K2Ca4Si8O21 [P-1] was studied in diffusion Monte Carlo on cohesion (with LDA's fixed nodes, against r2SCAN), where its ΔE_coh (DMC − DFT) equals 0.00 eV atom⁻¹. akimotoite (magnesium metasilicate) was studied in diffusion Monte Carlo on cohesion (with LDA's fixed nodes, against r2SCAN), where its ΔE_coh (DMC − DFT) equals -0.01 eV atom⁻¹. cubic arsenic [I213, No. 199] was studied in diffusion Monte Carlo on cohesion (with LDA's fixed nodes, against r2SCAN+rVV10), where its ΔE_coh (DMC − DFT) equals -0.21 eV atom⁻¹. orthorhombic Mg5Se4S [Immm, No. 71] was studied in diffusion Monte Carlo on cohesion (with LDA's fixed nodes, against r2SCAN), where its ΔE_coh (DMC − DFT) equals -0.01 eV atom⁻¹. Within diffusion Monte Carlo on cohesion (with LDA's fixed nodes, against r2SCAN), tetragonal Ba5Sb3H [I4/mcm, No. 140] is found to have a ΔE_coh (DMC − DFT) of -0.14 eV atom⁻¹. Within diffusion Monte Carlo on cohesion (with LDA's fixed nodes, against r2SCAN), cubic Ba2MgSeO6 [Fm-3m, No. 225] is found to have a ΔE_coh (DMC − DFT) of -0.11 eV atom⁻¹. SrBr2 [Pnma] was studied in diffusion Monte Carlo on cohesion (with LDA's fixed nodes, against r2SCAN), where its ΔE_coh (DMC − DFT) equals 0.13 eV atom⁻¹. Within diffusion Monte Carlo on cohesion (with LDA's fixed nodes, against r2SCAN), trigonal Sr3MgSb2O9 [P-3m1, No. 164] is found to have a ΔE_coh (DMC − DFT) of 0.02 eV atom⁻¹.